Calculations on an O atom (bonded to 2 Ga and 1 Zn at 1.85 to 2.03 Å) in amorphous Ga-Zn mixed oxide with a molar Ga-to-Zn ratio of 2:1 (defect-free, quenched sample 5) with LAK on r2SCAN geometries (remark: such values missed their lab check; a learned potential made the glass) yield a ¹⁷O quadrupolar coupling constant C_Q of 4.68 MHz. With r²SCAN, we obtain for an O atom (bonded to 1 In, 1 Ga and 1 Zn; 2.72 Å from the defect) at an O vacancy holding one H (charge -1; as H on metal; the missing O was bonded to 2 In and 1 Zn; nearest metals In at 1.8 Å, In at 1.9 Å, Zn at 2.2 Å, Ga at 2.8 Å and Ga at 3.0 Å) in non-crystalline InGaZnO4 (remark: such values missed their lab check; a learned potential made the glass; the structure isn't a minimum in HSE06; it may ionize in a larger cell; metals trap two of the electrons, and in HSE06 such forms are almost never as stable as charge +1) a ¹⁷O quadrupolar coupling constant C_Q of 4.27 MHz and an EFG asymmetry parameter η of 0.36. Calculations on an O atom (bonded to 3 In and 1 Zn; 3.88 Å from the defect) at an O vacancy with one H 4.1 Å away (charge +1; as H on metal; the missing O was bonded to 4 In; the metals nearest to the vacant site are In at 2.2 Å, In at 2.3 Å, In at 2.5 Å, In at 2.7 Å and Zn at 2.9 Å) in amorphous In-Zn mixed oxide with a molar In-to-Zn ratio of 5:1 with r²SCAN (remark: such values missed their lab check; a learned potential made the glass; the sign means little, as η is near 1) yield a ¹⁷O quadrupolar coupling constant C_Q of 2.52 MHz and an EFG asymmetry parameter η of 0.97. With LAK on r2SCAN geometries, we obtain for an O atom (bonded to 3 Ga; 2.80 Å from the defect) at an O vacancy holding two H (charge 0; as two H on metals; the missing O was bonded to 3 Ga; nearest metals Ga at 1.9 Å, Ga at 2.2 Å, Ga at 2.6 Å, Ga at 2.7 Å and Ga at 2.9 Å) in non-crystalline Ga2O3 (remark: such values missed their lab check; a learned potential made the glass) a ¹⁷O quadrupolar coupling constant C_Q of 4.52 MHz. With HSE06 on r2SCAN geometries, we obtain for an O atom (neighbours Zn at 1.99 Å (which has 3 O), Zn at 2.01 Å (4 O), In at 2.14 Å (5 O), In at 2.19 Å (6 O); 3.48 Å from the defect) at an O vacancy (charge +2; the missing O was bonded to 2 In and 1 Zn; nearest metals In at 2.1 Å, Zn at 2.2 Å, In at 2.3 Å, Zn at 2.6 Å and Zn at 3.2 Å) in amorphous In-Zn mixed oxide with a molar In-to-Zn ratio of 1:2 (remark: such values missed their lab check; a learned potential made the glass) a ¹⁷O quadrupolar coupling constant C_Q of -3.34 MHz and an EFG asymmetry parameter η of 0.79. Calculations on an O atom (bonded to 4 In; 2.53 Å from the defect) at interstitial H (charge -1; as H on metal; nearest metals In at 1.8 Å, Zn at 2.0 Å, In at 2.6 Å, Ga at 3.0 Å and Ga at 3.2 Å) in amorphous In-Ga-Zn oxide (In:Ga:Zn = 4:1:1) with HSE06 on r2SCAN geometries (remark: such values missed their lab check; a learned potential made the glass; usually not the lowest form at this charge) yield a ¹⁷O quadrupolar coupling constant C_Q of 1.96 MHz. With r²SCAN, we obtain for an O atom (bonded to 1 In, 1 Ga and 2 Zn; 2.62 Å from the defect) at an O vacancy holding one H (charge -1; as H on metal; the missing O was bonded to 1 In, 1 Ga and 2 Zn; nearest metals Ga at 1.8 Å, Zn at 1.8 Å, In at 2.4 Å, Zn at 2.4 Å and Ga at 2.6 Å) in amorphous In-Ga-Zn oxide (In:Ga:Zn = 3:2:1) (remark: such values missed their lab check; a learned potential made the glass; it may ionize in a larger cell; metals trap two of the electrons, and in HSE06 such forms are almost never as stable as charge +1) a ¹⁷O quadrupolar coupling constant C_Q of 1.75 MHz and an EFG asymmetry parameter η of 0.60. Calculations on an O atom (bonded to 1 In and 2 Ga; 3.13 Å from the defect) at interstitial H (charge -1; as a hydroxyl; nearest metals Ga at 2.5 Å, Ga at 2.6 Å, In at 2.6 Å, Ga at 2.8 Å and In at 2.8 Å) in amorphous In-Ga mixed oxide with a molar In-to-Ga ratio of 1:2 with r²SCAN (remark: such values missed their lab check; a learned potential made the glass; metals trap two of the electrons, and in HSE06 such forms are almost never as stable as charge +1; includes a lasting rearrangement of the glass) yield a ¹⁷O quadrupolar coupling constant C_Q of 4.58 MHz and an EFG asymmetry parameter η of 0.48. With LAK on r2SCAN geometries, we obtain for an O atom (bonded to 3 In and 1 Zn; 3.01 Å from the defect) at an O vacancy (charge +2; the missing O was bonded to 3 In and 1 Zn; nearest metals Zn at 2.0 Å, In at 2.4 Å, In at 2.5 Å, In at 2.6 Å and In at 3.3 Å) in amorphous In-Zn mixed oxide with a molar In-to-Zn ratio of 2:1 (remark: such values missed their lab check; a learned potential made the glass) a ¹⁷O quadrupolar coupling constant C_Q of -3.45 MHz. Calculations on an O atom (bonded to 3 Ga at 1.81 to 1.93 Å) in amorphous Ga-Zn mixed oxide with a molar Ga-to-Zn ratio of 5:1 (defect-free, quenched sample 5) with LAK on r2SCAN geometries (remark: such values missed their lab check; a learned potential made the glass) yield a ¹⁷O quadrupolar coupling constant C_Q of 5.10 MHz. Calculations on an O atom (bonded to 3 In and 1 Ga at 2.07 to 2.51 Å) in amorphous In-Ga mixed oxide with a molar In-to-Ga ratio of 3:1 (defect-free, quenched sample 8) with r2SCAN with semicore states (remark: such values missed their lab check; a learned potential made the glass) yield a ¹⁷O quadrupolar coupling constant C_Q of 2.83 MHz. With HSE06 on r2SCAN geometries, we obtain for an O atom (bonded to 1 In and 3 Ga; 3.14 Å from the defect) at an O vacancy (charge +2; the missing O was bonded to 1 In and 2 Ga; nearest metals Ga at 2.6 Å, In at 2.6 Å, Ga at 2.8 Å, Ga at 3.0 Å and Ga at 3.2 Å) in a-In–Ga–Zn–O with cation ratio In:Ga:Zn = 1:4:1 (remark: such values missed their lab check; a learned potential made the glass; the sign means little, as η is near 1) a ¹⁷O quadrupolar coupling constant C_Q of -2.97 MHz. With LAK on r2SCAN geometries, we obtain for an O atom (bonded to 1 In, 1 Ga and 2 Zn at 1.87 to 2.24 Å) in a-In–Ga–Zn–O with cation ratio In:Ga:Zn = 5:1:3 (defect-free, quenched sample 6) (remark: such values missed their lab check; a learned potential made the glass) a ¹⁷O quadrupolar coupling constant C_Q of -1.93 MHz. With r²SCAN, we obtain for an O atom (bonded to 1 In and 2 Ga; 2.69 Å from the defect) at an O vacancy with one H 3.0 Å away (charge -1; as H on metal; the missing O was bonded to 2 Ga and 1 Zn; the metals nearest to the vacant site are Zn at 1.8 Å, In at 2.0 Å, In at 2.5 Å, Ga at 3.3 Å and Ga at 3.5 Å) in a-In–Ga–Zn–O with cation ratio In:Ga:Zn = 2:3:1 (remark: such values missed their lab check; a learned potential made the glass; metals trap two of the electrons, and in HSE06 such forms are almost never as stable as charge +1; includes a lasting rearrangement of the glass) a ¹⁷O quadrupolar coupling constant C_Q of 5.32 MHz and an EFG asymmetry parameter η of 0.35. Calculations on an O atom (bonded to 1 In and 2 Ga at 1.86 to 2.15 Å) (the lower in coupling of 2 such) in amorphous In-Ga oxide (In:Ga = 2:1) (defect-free, quenched sample 4) with LAK on r2SCAN geometries (remark: such values missed their lab check; a learned potential made the glass) yield a ¹⁷O quadrupolar coupling constant C_Q of 5.59 MHz. Calculations on an O atom (bonded to 3 Ga; 2.70 Å from the defect) at an O vacancy holding one H (charge -1; as H on metal; the missing O was bonded to 3 Ga; nearest metals Ga at 1.9 Å, Ga at 2.1 Å, Ga at 2.2 Å, Ga at 3.2 Å and Ga at 3.3 Å) in amorphous In-Ga mixed oxide with a molar In-to-Ga ratio of 1:5 with HSE06 on r2SCAN geometries (remark: such values missed their lab check; a learned potential made the glass; metals trap two of the electrons, and in HSE06 such forms are almost never as stable as charge +1) yield a ¹⁷O quadrupolar coupling constant C_Q of 5.33 MHz. Calculations on an O atom (bonded to 2 Ga and 1 Zn; 3.24 Å from the defect) at interstitial H (charge +1; as a hydroxyl; nearest metals Ga at 2.4 Å, Ga at 2.5 Å, Ga at 2.6 Å, Zn at 2.9 Å and Zn at 3.1 Å) in amorphous Ga-Zn mixed oxide with a molar Ga-to-Zn ratio of 1:1 with LAK on r2SCAN geometries (remark: such values missed their lab check; a learned potential made the glass; includes a lasting rearrangement of the glass) yield a ¹⁷O quadrupolar coupling constant C_Q of 5.02 MHz. With r2SCAN with semicore states, we obtain for an O atom (bonded to 3 Zn at 1.84 to 1.92 Å) in amorphous Ga-Zn mixed oxide with a molar Ga-to-Zn ratio of 1:5 (defect-free, quenched sample 4) (remark: such values missed their lab check; a learned potential made the glass) a ¹⁷O quadrupolar coupling constant C_Q of 3.20 MHz. Calculations on an O atom (bonded to 1 In and 2 Ga; 2.51 Å from the defect) at interstitial H (charge +1; as a hydroxyl; nearest metals Ga at 2.5 Å, In at 2.6 Å, Ga at 2.6 Å, Ga at 2.7 Å and In at 2.8 Å) in amorphous In-Ga mixed oxide with a molar In-to-Ga ratio of 1:1 with HSE06 on r2SCAN geometries (remark: such values missed their lab check; a learned potential made the glass; includes a lasting rearrangement of the glass) yield a ¹⁷O quadrupolar coupling constant C_Q of 4.67 MHz. Calculations on an O atom (neighbours Ga at 1.85 Å (which has 4 O), Zn at 2.06 Å (3 O), In at 2.12 Å (5 O), Zn at 2.16 Å (4 O); 2.47 Å from the defect) at an O vacancy (charge 0; the missing O was bonded to 1 Ga and 2 Zn; nearest metals Ga at 1.4 Å, Zn at 1.5 Å, Zn at 2.1 Å, Zn at 3.1 Å and In at 3.5 Å) in a-In–Ga–Zn–O with cation ratio In:Ga:Zn = 2:1:3 with r²SCAN (remark: such values missed their lab check; a learned potential made the glass) yield a ¹⁷O quadrupolar coupling constant C_Q of 3.63 MHz and an EFG asymmetry parameter η of 0.46. With r2SCAN with semicore states, we obtain for an O atom (bonded to 1 In and 2 Ga at 1.83 to 2.28 Å) in amorphous In-Ga-Zn oxide (In:Ga:Zn = 1:2:1) (defect-free, quenched sample 8) (remark: such values missed their lab check; a learned potential made the glass) a ¹⁷O quadrupolar coupling constant C_Q of 4.56 MHz. Calculations on an O atom (bonded to 3 In; to 4 In without the defect; 2.21 Å from the defect) at an O vacancy (charge +2; the missing O was bonded to 1 In, 1 Ga and 1 Zn; nearest metals In at 2.1 Å, Ga at 2.1 Å, Zn at 2.4 Å, In at 3.2 Å and Ga at 3.3 Å) in a-In–Ga–Zn–O with cation ratio In:Ga:Zn = 3:1:1 with r²SCAN (remark: such values missed their lab check; a learned potential made the glass) yield a ¹⁷O quadrupolar coupling constant C_Q of 5.36 MHz and an EFG asymmetry parameter η of 0.61. Calculations on an O atom (bonded to 2 In, 1 Ga and 1 Zn; to 1 In, 1 Ga and 1 Zn without the defect; 3.23 Å from the defect) at interstitial H (charge -1; as a hydroxyl; nearest metals In at 2.6 Å, In at 2.6 Å, In at 2.6 Å, Ga at 2.7 Å and Zn at 2.9 Å) in a-In–Ga–Zn–O with cation ratio In:Ga:Zn = 5:1:6 with LAK on r2SCAN geometries (remark: such values missed their lab check; a learned potential made the glass; it may ionize in a larger cell; metals trap two of the electrons, and in HSE06 such forms are almost never as stable as charge +1; includes a lasting rearrangement of the glass) yield a ¹⁷O quadrupolar coupling constant C_Q of 2.30 MHz. With LAK on r2SCAN geometries, we obtain for an O atom (bonded to 2 In and 1 Ga; 3.15 Å from the defect) at interstitial H (charge -1; as a hydroxyl; nearest metals In at 2.4 Å, In at 2.7 Å, In at 2.8 Å, Ga at 2.9 Å and In at 3.4 Å) in a-In–Ga–Zn–O with cation ratio In:Ga:Zn = 10:1:1 (remark: such values missed their lab check; a learned potential made the glass; the structure isn't a minimum in HSE06; it may ionize in a larger cell; metals trap two of the electrons, and in HSE06 such forms are almost never as stable as charge +1; includes a lasting rearrangement of the glass) a ¹⁷O quadrupolar coupling constant C_Q of 5.09 MHz.